harmonic transition-state theory on RPBE//rev-vdW-DF2 run on MoO(C2H5)Cl2(ads) → MoO(C2H4)Cl2(ads) + H(ads) on the Mo(110) surface finished: log₁₀ of the forward rate constant k_f (s⁻¹) at 200 °C = 6.3, log₁₀ of the forward rate constant k_f (s⁻¹) at 300 °C = 7.5, log₁₀ of the forward rate constant k_f (s⁻¹) at 400 °C = 8.3, log10 of the site-normalized backward rate constant in s⁻¹ at unit coverages, 300 °C = 3.7
harmonic transition-state theory on optB88-vdW//rev-vdW-DF2 run on formation of HI* and OH* from H2O* and I* on Si-terminated MoSi2(10-11) (hexagonal phase) (remark: the same calculation in rev-vdW-DF2 missed its lab check on barriers; the surface itself rearranges) finished: log10 of the forward rate constant in s⁻¹ at 200 °C, per site at unit coverages = 6.7, log10 of the forward rate constant in s⁻¹ at 300 °C, per site at unit coverages = 7.7, log10 of the forward rate constant in s⁻¹ at 400 °C, per site at unit coverages = 8.4
harmonic transition-state theory on optB88-vdW//rev-vdW-DF2 run on dissociation of adsorbed CH3CH2I into adsorbed CH2CH2I and H on CH3-precovered Ru(0001) (5.9 CH3 per nm²), 1.02 nm² of surface per periodic cell (remark: the same calculation in rev-vdW-DF2 missed its lab check on clean surfaces' barriers; the saddle is mainly another motion than the bond's breaking; further bonds break past the saddle) finished: log₁₀ of the forward rate constant k_f (s⁻¹) at 200 °C = 10.7, log₁₀ of the forward rate constant k_f (s⁻¹) at 300 °C = 10.9, log₁₀ of the forward rate constant k_f (s⁻¹) at 400 °C = 11.1
harmonic transition-state theory on r2SCAN+rVV10//rev-vdW-DF2 run on AlH2F(a) → AlHF(a) + H(a) on the Al-terminated (100) face of RuAl (remark: the same calculation in rev-vdW-DF2 missed its lab check on barriers) finished: log₁₀ of the forward rate constant k_f (s⁻¹) at 200 °C = 0.2, log₁₀ of the forward rate constant k_f (s⁻¹) at 300 °C = 2.6, log₁₀ of the forward rate constant k_f (s⁻¹) at 400 °C = 4.2, log10 of the site-normalized backward rate constant in s⁻¹ at unit coverages, 300 °C = 9.4, base-10 logarithm of the reactive sticking coefficient at 300 °C = 0.0
harmonic transition-state theory on optB88-vdW//rev-vdW-DF2 run on formation of Mo(NH2)F3* and HF* from Mo(NH2)F4* and H* on the (001) facet of β-Mo2N terminated by both molybdenum and nitrogen (remark: the same calculation in rev-vdW-DF2 missed its lab check on barriers; the barrier may be too low, as DFT didn't follow the whole path) finished: log10 of the forward rate constant in s⁻¹ at 200 °C, per site at unit coverages = -8.1, log10 of the forward rate constant in s⁻¹ at 300 °C, per site at unit coverages = -4.2, log10 of the forward rate constant in s⁻¹ at 400 °C, per site at unit coverages = -1.4, log10 of the site-normalized backward rate constant in s⁻¹ at unit coverages, 300 °C = 5.6
harmonic transition-state theory on r2SCAN+rVV10//rev-vdW-DF2 run on Ta(NH2)Br5(ads) → Ta(NH2)Br4(ads) + Br(ads) on ε-TaN(10-11) (N termination) (remark: the same calculation in rev-vdW-DF2 missed its lab check on barriers; no saddle, as the path falls straight to the products; a reactant or product has no intact minimum; further bonds break past the saddle) finished: log₁₀ of the forward rate constant k_f (s⁻¹) at 200 °C = 12.2, log₁₀ of the forward rate constant k_f (s⁻¹) at 300 °C = 12.2, log₁₀ of the forward rate constant k_f (s⁻¹) at 400 °C = 12.2
harmonic transition-state theory on RPBE//rev-vdW-DF2 run on surface reaction CCHCHCHC(ads) → CHCHCHC(ads) + C(ads) on the Si/Ti-terminated (131) face of C54-TiSi2 (lattice parameters a < b < c) finished: log₁₀ of the forward rate constant k_f (s⁻¹) at 200 °C = -6.2, log₁₀ of the forward rate constant k_f (s⁻¹) at 300 °C = -2.8, log₁₀ of the forward rate constant k_f (s⁻¹) at 400 °C = -0.4
harmonic transition-state theory on optB88-vdW//rev-vdW-DF2 run on CH2CCCHCHCHCO(a) → CH2CCCHCHCH(a) + CO(a) on the rhodium (211) surface (remark: the same calculation in rev-vdW-DF2 missed its lab check on barriers) finished: log₁₀ of the forward rate constant k_f (s⁻¹) at 200 °C = 8.1, log₁₀ of the forward rate constant k_f (s⁻¹) at 300 °C = 9.1, log₁₀ of the forward rate constant k_f (s⁻¹) at 400 °C = 9.7, log10 of the site-normalized backward rate constant in s⁻¹ at unit coverages, 300 °C = 1.3
harmonic transition-state theory on r2SCAN+rVV10//rev-vdW-DF2 run on reaction Ir(MeCp)(chd)* → Ir(chd)* + (MeCp)* on Ir(211), chd: 1,3-cyclohexadiene (remark: the same calculation in rev-vdW-DF2 missed its lab check on barriers) finished: log₁₀ of the forward rate constant k_f (s⁻¹) at 200 °C = 3.7, log₁₀ of the forward rate constant k_f (s⁻¹) at 300 °C = 5.3, log₁₀ of the forward rate constant k_f (s⁻¹) at 400 °C = 6.5, log10 of the site-normalized backward rate constant in s⁻¹ at unit coverages, 300 °C = -7.5, base-10 logarithm of the reactive sticking coefficient at 300 °C = 0.0
harmonic transition-state theory on RPBE//rev-vdW-DF2 run on the reaction SiCl2* → SiCl* + Cl* on Si-terminated NiSi2(111) finished: log₁₀ of the forward rate constant k_f (s⁻¹) at 200 °C = 10.3, log₁₀ of the forward rate constant k_f (s⁻¹) at 300 °C = 10.7, log₁₀ of the forward rate constant k_f (s⁻¹) at 400 °C = 11.0, log10 of the site-normalized backward rate constant in s⁻¹ at unit coverages, 300 °C = 8.6, base-10 logarithm of the reactive sticking coefficient at 300 °C = 0.0
harmonic transition-state theory on r2SCAN+rVV10//rev-vdW-DF2 run on the reaction SiH3SiH2* → SiH3* + SiH2* on Co/Si-terminated CoSi2(110) (remark: the same calculation in rev-vdW-DF2 missed its lab check on barriers; a bond is so stretched that an adsorbate may be little more than its pieces; the barrier may be far too high, as the path may not begin at the reactant's lowest pose; an earlier saddle may be higher) finished: log₁₀ of the forward rate constant k_f (s⁻¹) at 200 °C = 6.7, log₁₀ of the forward rate constant k_f (s⁻¹) at 300 °C = 7.7, log₁₀ of the forward rate constant k_f (s⁻¹) at 400 °C = 8.5
harmonic transition-state theory on r2SCAN+rVV10//rev-vdW-DF2 run on reaction Al(CH2CHCH2)(N(CH3)2)2* → Al(CH2CHCH2)(N(CH3)2)* + N(CH3)2* on Al/Co-terminated CoAl(110) (remark: the same calculation in rev-vdW-DF2 missed its lab check on barriers; the program warned about an electronic state; the slab's lower magnetic state isn't used) finished: log₁₀ of the forward rate constant k_f (s⁻¹) at 200 °C = 11.0, log₁₀ of the forward rate constant k_f (s⁻¹) at 300 °C = 11.6, log₁₀ of the forward rate constant k_f (s⁻¹) at 400 °C = 12.0
harmonic transition-state theory on optB88-vdW//rev-vdW-DF2 run on CH3CN* dissociation to CH2CN* + H* on the CoSi(100) surface exposing both Co and Si (remark: the same calculation in rev-vdW-DF2 missed its lab check on barriers) finished: log₁₀ of the forward rate constant k_f (s⁻¹) at 200 °C = 2.3, log₁₀ of the forward rate constant k_f (s⁻¹) at 300 °C = 4.1, log₁₀ of the forward rate constant k_f (s⁻¹) at 400 °C = 5.4, log10 of the site-normalized backward rate constant in s⁻¹ at unit coverages, 300 °C = 7.8, base-10 logarithm of the reactive sticking coefficient at 300 °C = -1.7
harmonic transition-state theory on rev-vdW-DF2 run on cleavage of SiH2CH2CHCH2* into CH2CHCH2* and SiH2* on PtSi(011) terminated by Si (axis convention b < a < c) (remark: this method missed its lab check on barriers) finished: log₁₀ of the forward rate constant k_f (s⁻¹) at 200 °C = 5.7, log₁₀ of the forward rate constant k_f (s⁻¹) at 300 °C = 7.2, log₁₀ of the forward rate constant k_f (s⁻¹) at 400 °C = 8.2, log10 of the site-normalized backward rate constant in s⁻¹ at unit coverages, 300 °C = 8.0
harmonic transition-state theory on r2SCAN+rVV10//rev-vdW-DF2 run on dissociation of adsorbed SiClN(CH3)2 into adsorbed N(CH3)2 and SiCl on the Si-terminated NbSi2(10-12) surface (remark: the same calculation in rev-vdW-DF2 missed its lab check on barriers) finished: log₁₀ of the forward rate constant k_f (s⁻¹) at 200 °C = 9.3, log₁₀ of the forward rate constant k_f (s⁻¹) at 300 °C = 10.1, log₁₀ of the forward rate constant k_f (s⁻¹) at 400 °C = 10.6, log10 of the site-normalized backward rate constant in s⁻¹ at unit coverages, 300 °C = 6.3
harmonic transition-state theory on RPBE//rev-vdW-DF2 run on the reaction SiHOCH(CH2N(CH3)2)(CH3)* → dmap* + SiH* on Ni/Si-terminated NiSi(010) (axes b < a < c), dmap: 1-dimethylamino-2-propoxide finished: log₁₀ of the forward rate constant k_f (s⁻¹) at 200 °C = 10.4, log₁₀ of the forward rate constant k_f (s⁻¹) at 300 °C = 10.7, log₁₀ of the forward rate constant k_f (s⁻¹) at 400 °C = 11.0, log10 of the site-normalized backward rate constant in s⁻¹ at unit coverages, 300 °C = 6.4
harmonic transition-state theory on optB88-vdW//rev-vdW-DF2 run on elementary step cyclo[CCCHCHCH]_ads → CCHCHCHC_ads at the Al/Rh-terminated RhAl(110) surface (remark: the same calculation in rev-vdW-DF2 missed its lab check on barriers) finished: log₁₀ of the forward rate constant k_f (s⁻¹) at 200 °C = 4.0, log₁₀ of the forward rate constant k_f (s⁻¹) at 300 °C = 5.6, log₁₀ of the forward rate constant k_f (s⁻¹) at 400 °C = 6.7, 300 °C reverse rate constant, log10(k/s⁻¹) = 8.3
harmonic transition-state theory on rev-vdW-DF2 run on Ni(CO)* → Ni* + CO* step on aluminum/nickel-terminated NiAl(110) (remark: this method missed its lab check on barriers) finished: log₁₀ of the forward rate constant k_f (s⁻¹) at 200 °C = 5.1, log₁₀ of the forward rate constant k_f (s⁻¹) at 300 °C = 6.3, log₁₀ of the forward rate constant k_f (s⁻¹) at 400 °C = 7.2, log10 of the site-normalized backward rate constant in s⁻¹ at unit coverages, 300 °C = 10.5
harmonic transition-state theory on rev-vdW-DF2 run on the reaction CH3CC* → CH2CC* + H* on Sc/Si-terminated ScSi(010) (axes c < a < b) (remark: this method missed its lab check on barriers) finished: log₁₀ of the forward rate constant k_f (s⁻¹) at 200 °C = 4.6, log₁₀ of the forward rate constant k_f (s⁻¹) at 300 °C = 5.9, log₁₀ of the forward rate constant k_f (s⁻¹) at 400 °C = 6.8, log10 of the site-normalized backward rate constant in s⁻¹ at unit coverages, 300 °C = 4.3
harmonic transition-state theory on RPBE//rev-vdW-DF2 run on reaction of Al(CH3CH(CH2)CH3)2* with TaBr5* to form Al(CH3CH(CH2)CH3)2Br* and TaBr4* on Al-terminated Al3Ta(110) (remark: a lower minimum lies just before the saddle) finished: log10 of the forward rate constant in s⁻¹ at 200 °C, per site at unit coverages = 9.7, log10 of the forward rate constant in s⁻¹ at 300 °C, per site at unit coverages = 10.1, log10 of the forward rate constant in s⁻¹ at 400 °C, per site at unit coverages = 10.3
harmonic transition-state theory on RPBE//rev-vdW-DF2 run on step Al(acac)Cl2_ad → Al(acac)Cl_ad + Cl_ad on the Al/Ir-terminated IrAl(110) slab, acac: acetylacetonate (remark: the reactant is unbound in this method, so this means little) finished: log₁₀ of the forward rate constant k_f (s⁻¹) at 200 °C = 8.9, log₁₀ of the forward rate constant k_f (s⁻¹) at 300 °C = 9.5, log₁₀ of the forward rate constant k_f (s⁻¹) at 400 °C = 10.0
harmonic transition-state theory on r2SCAN+rVV10//rev-vdW-DF2 run on CH4(a) → CH3(a) + H(a) on the Al-terminated (110) face of Al3Ti (remark: the same calculation in rev-vdW-DF2 missed its lab check on barriers) finished: log₁₀ of the forward rate constant k_f (s⁻¹) at 200 °C = -5.5, log₁₀ of the forward rate constant k_f (s⁻¹) at 300 °C = -2.7, log₁₀ of the forward rate constant k_f (s⁻¹) at 400 °C = -0.7, log10 of the site-normalized backward rate constant in s⁻¹ at unit coverages, 300 °C = 2.9, base-10 logarithm of the reactive sticking coefficient at 300 °C = -14.2
harmonic transition-state theory on RPBE//rev-vdW-DF2 run on SiHOCH(CH2N(CH3)2)(CH3)* → SiOCH(CH2N(CH3)2)(CH3)* + H* on the Ni-terminated δ-Ni2Si(100) surface (b < a < c) (remark: no saddle, as the path falls straight to the products) finished: log₁₀ of the forward rate constant k_f (s⁻¹) at 200 °C = 11.6, log₁₀ of the forward rate constant k_f (s⁻¹) at 300 °C = 11.9, log₁₀ of the forward rate constant k_f (s⁻¹) at 400 °C = 12.1, log10 of the site-normalized backward rate constant in s⁻¹ at unit coverages, 300 °C = 9.7
harmonic transition-state theory on optB88-vdW//rev-vdW-DF2 run on reaction Cu(Me-amd)* + O* → Cu* + CH3NC(CH3)(O)NCH3* on Cu(111), Me-amd: N,N'-dimethylacetamidinate (remark: the same calculation in rev-vdW-DF2 missed its lab check on barriers; no saddle was found on the path) finished: log10 of the forward rate constant in s⁻¹ at 200 °C, per site at unit coverages = -3.1, log10 of the forward rate constant in s⁻¹ at 300 °C, per site at unit coverages = -0.4, log10 of the forward rate constant in s⁻¹ at 400 °C, per site at unit coverages = 1.6, log10 of the site-normalized backward rate constant in s⁻¹ at unit coverages, 300 °C = 11.6